Simulation summary

[r²SCAN-D4/SMD//B3LYP-D4] aqueous-phase scission of the gallium–phosphorus bond in Ga(OH)2(H2O)-PH2 (a molecular model for GaP) by HF, no further explicit waters, etchant at 1 mol/L, a path on which the metal first binds the new group (remark: this method missed its lab check; includes the metal's uptake of water; the metal may hold too few waters): relative Gibbs energy of the pre-reactive complex (25 °C, separated reactants as zero) = -23.3 kJ mol⁻¹, free energy of TS1 (Ga–F formation with H transfer) relative to the isolated reactants at 25 °C = 9.0 kJ mol⁻¹, relative free energy ΔG of IM1 at 25 °C (bond still intact, new ligand other than water at the metal centre, separated reactants taken as zero) = -46.6 kJ mol⁻¹, G_rel of the 2nd TS (2 H transfers, T = 25 °C, zero at isolated reactants) = 16.4 kJ mol⁻¹, relative Gibbs energy ΔG of INT2 (bond uncleaved, incoming non-water group bound to the metal, 25 °C, separated reactants as zero) = -30.8 kJ mol⁻¹, Gibbs free energy of TS3 (Ga-P bond cleavage) relative to the separated reactants at 25 °C = -5.0 kJ mol⁻¹
[harmonic transition-state theory on r²SCAN+rVV10//rev-vdW-DF2] reaction MoO2(C2H5)I* + H* → MoO2I* + C2H6* on the Mo(110) surface (remark: the same calculation in rev-vdW-DF2 missed its lab check on barriers; only an estimate, as no saddle converged): log10(kf/s⁻¹) at 200 °C, per site at unit coverages = 1.9, log10(kf/s⁻¹) at 300 °C, per site at unit coverages = 4.3, log10(kf/s⁻¹) at 400 °C, per site at unit coverages = 6.0
[DD-PBE0 on HSE06 geometries] monoclinic gallium sesquioxide, F_O–V_Ga, charge +1, spin 3/2, on the Ga site with 4 O at a mean 1.84 Å and the O site with 3 Ga at a mean 1.91 Å, about Cs symmetry, nucleus: Ga with 6 O at 1.93 to 2.07 Å, 1.99 Å from the atom with the most spin, mean of 2 alike (remark: the ground state is unsure): ⁶⁹Ga quadrupole coupling constant = 9.96 MHz, atomic spin population (Voronoi partitioning) = -0.006 electrons
[a mean-field microkinetic model on rev-vdW-DF2 (worse than guessing on published processes)] thermal ALD of ruthenium on the (10-15) face of ruthenium by sequential exposure to Ru(p-cymene)(chd) and NH3, doses: 10 Pa for 2 s then 100 Pa for 10 s, with 5 s purges, chd: 1,3-cyclohexadiene, cymene: p-cymene (remark: this model missed its lab check; every site acts as a step edge in the model; the precursor already loosens a ligand as it lands; the model has no sink for the precursor's carbon, so any that stays limits growth; by-products leave only because the model's crowding weakens their binding; self-limited growth, with solid C favoured): net per-cycle Ru growth at 400 °C = 16 atoms/nm²
[r²SCAN+rVV10] wurtzite CoO(0001) with 5.7 bridging OH per nm² (a model of cobalt's native oxide), reaction Mo(CO)6 → Mo(CO)5* + CO, 1.40 nm² cell (remark: this method missed its lab check on barriers): activation energy Ea referenced to the adsorbed state = 0.86 eV, energy of the transition state with respect to the separated reactants = 0.22 eV
[DFT (r2SCAN)] amorphous In-Ga mixed oxide with a molar In-to-Ga ratio of 1:5, O atom (bonded to 1 In and 2 Ga at 1.82 to 2.20 Å), pristine, quenched model 1 (remark: such values missed their lab check; a learned potential made the glass): nuclear quadrupole coupling constant C_Q of ¹⁷O = 3.96 MHz, EFG tensor asymmetry = 0.84
[ωB97M-V//ωB97X-D3(BJ)] gaseous Os(OH)2, name: dihydroxoosmium (remark: a ground state's spin is unsure): energy change of the anion on relaxation from the neutral geometry = -0.55 eV
[scalar-relativistic MP2] single gas-phase pair of neutral Cr and In atoms, lowest-lying state found, central collision (b = 0), energy in the centre-of-mass frame (remark: not checked against measurements): closest-approach distance at 1 eV = 2.100 Å, closest-approach distance at 3 eV = 1.940 Å, closest-approach distance at 10 eV = 1.677 Å, closest-approach distance at 30 eV = 1.407 Å, closest-approach distance at 300 eV = 0.837 Å, closest-approach distance at 1000 eV = 0.608 Å
[optB88-vdW//rev-vdW-DF2] reaction C2* → 2 C* on Al-terminated γ-TiAl(110) (remark: not checked against measurements): reaction energy for separately adsorbed reactants and products = -0.38 eV
[transition-state theory on rev-vdW-DF2//r²SCAN+rVV10] bare Cu(111) surface, reaction CoCp2 → Co(C5H5)* + C5H5* (CoCp2 = bis(cyclopentadienyl)cobalt) at a full inhibitor layer of acetylacetone (enol) (bound by Hacac → C5H7O2* + ½ H2; 2.7 per nm²), supercell area 1.48 nm², p_gas = 10 Pa (remark: not checked against measurements; a spectator ligand has slipped on or left its metal; from a constrained structure, not a true saddle; the inhibitors move aside, over an unknown barrier; the product can fall back, so it assumes a further step that takes 1 s; with estimated vibrations): base-10 logarithm of the per-site net rate in s⁻¹ at 150 °C, assuming no competing reactions = -15.6, base-10 logarithm of the per-site net rate in s⁻¹ at 250 °C, assuming no competing reactions = -13.6, base-10 logarithm of the per-site net rate in s⁻¹ at 350 °C, assuming no competing reactions = -13.7
[transition-state theory on r²SCAN+rVV10] amorphous SiBCN with 8% H (modelled as Si28B24N54C8H10), reaction Si-N + NH3 → Si-NH2 + H-N of one molecule with one Si-N bond, at one 1.67 Å bond picked as typical, with the attacked Si bonded to 3 N and 1 C, and the leaving N to 3 Si at angles of 124° and 140° to the bond (remark: not checked against measurements; the glass is a bond-switching model; other bonds change too; this glass's gap and easiest reactions may be those of defects; the attacked bond doesn't fully break; no tunnelling or back reaction): log10 of the rate constant in s⁻¹ from the pre-reaction complex at 400 °C = 3.4, log10 of the reaction rate per bond in s⁻¹ at 400 °C, in equilibrium with the gas at 1 bar = -27.3, log10 of the rate constant in s⁻¹ from the pre-reaction complex at 900 °C = 7.8, log10 of the reaction rate per bond in s⁻¹ at 900 °C, in equilibrium with the gas at 1 bar = -13.7
[optB88-vdW//r²SCAN+rVV10] amorphous HfO2 with 6.7×10¹⁴ OH/cm², reaction HfCl4 → HfCl3* + Cl* at a full inhibitor layer of 2,2,6,6-tetramethyl-3,5-heptanedione (enol) (bound by Hthd + OH* → C11H19O2* + H2O; 1.7 per nm²), less one molecule per cell,, 1.19 nm² surface unit cell (remark: not checked against measurements; one patch of a glass that a learned potential made): energy of the transition state with respect to the separated reactants = -2.22 eV, activation energy Ea referenced to the adsorbed state = 0.27 eV, inhibitor-induced shift in transition-state energy (inhibited minus uninhibited surface, each at its best site) = -0.22 eV, energy change of reaction from isolated reactants to adsorbed products = -2.75 eV
[DFT (r2SCAN)] amorphous InGaZnO4, 11 non-hydroxyl O atoms (those within 4 Å of the defect) at interstitial H (charge +1; as a hydroxyl; nearest metals Zn at 2.4 Å, Zn at 2.5 Å, Zn at 2.6 Å, In at 2.7 Å and Zn at 2.9 Å) (remark: not checked against measurements; a learned potential made the glass; includes a lasting rearrangement of the glass; without the cell's charged background, about 0.2 eV higher per unit of positive charge): mean O 1s ΔBE (initial state, same atoms, defective minus defect-free) = -0.04 eV
[LC-ωPBE-D3(BJ)/SMD//B3LYP-D4] H3PO4-assisted hydrolysis of the Si–O bond in the SiO2 cluster model SiF3-OSi(OH)3 in aqueous solution, with 3 extra explicit water molecules and 1 M etchant, via an associative route (remark: this method missed its lab check; in ωB97M-V/SMD it lies below a neighboring minimum, so is no barrier from that side): ΔG(TS3, 2 H transfers) vs. separated reactants at 25 °C = 14.7 kJ mol⁻¹
[LAK with a full core hole on r²SCAN geometries] amorphous In-Ga mixed oxide with a molar In-to-Ga ratio of 3:1, O atom (neighbours In at 2.12 Å (which has 5 O), In at 2.17 Å (6 O), In at 2.17 Å (5 O)), quenched structure 3, no defects, broadening of 1 eV, energy axis shifted so the ZnO peak matches experiment (remark: such values missed their lab check; a learned potential made the glass): photon energy at which the O K-edge absorption cross section first reaches 0.25 Mb = 531.37 eV, E_centroid (O K-edge XAS, 528–548 eV) = 537.96 eV, location of the 1st of 3 maxima in the O K-edge absorption cross-section = 532.9 eV, absorption peak position E_peak at the O K edge (peak 2 of 3) = 535.7 eV, E_peak (O K-edge absorption, peak 3 of 3) = 538.6 eV
[r²SCAN-D4//PBE0-D3(BJ)] gas-phase reaction MoF3Cl2 → MoF2Cl2 + F: bond-breaking enthalpy at 298 K = 389.0 kJ mol⁻¹